DFT results

B3 AlP; DFT (LDA); reflectivity at 58.4 nm (TDDFT): 4.5 %; reflectivity at 30.4 nm (TDDFT): 0.16 %; attenuation length at a wavelength of 58.4 nm from time-dependent DFT: 67.3 nm; attenuation length at a wavelength of 30.4 nm from time-dependent DFT: 277.5 nm
MoRe2B6 in Cmcm; DFT (LDA); reflectivity at 58.4 nm (TDDFT): 42.8 %; reflectivity at 30.4 nm (TDDFT): 0.80 %; attenuation length at a wavelength of 58.4 nm from time-dependent DFT: 5.7 nm; attenuation length at a wavelength of 30.4 nm from time-dependent DFT: 22.5 nm
MgAl3Si6 in Pmma; DFT-r2SCAN; reflectivity at 58.4 nm (TDDFT): 3.9 %; reflectivity at 30.4 nm (TDDFT): 0.13 %; attenuation length at a wavelength of 58.4 nm from time-dependent DFT: 128.5 nm; attenuation length at a wavelength of 30.4 nm from time-dependent DFT: 318.9 nm
RuRe2B6 in Cmcm, #63; DFT (LDA); reflectivity at 58.4 nm (TDDFT): 40.8 %; reflectivity at 30.4 nm (TDDFT): 0.95 %; attenuation length at a wavelength of 58.4 nm from time-dependent DFT: 5.5 nm; attenuation length at a wavelength of 30.4 nm from time-dependent DFT: 35.6 nm